{"formula": "Li2PbO3", "sg": "C2/c", "case": "(010) surface, 4.6 Å film", "xc": "HSEsol", "ionization potential (IP) [eV]": 6.18}
{"formula": "2H-copper(I) aluminate", "sg": "P6₃/mmc, no. 194", "case": "(10-10) slab, thickness t = 4.9 Å", "xc": "PBEsol+U", "ionization potential (IP) [eV]": 5.13}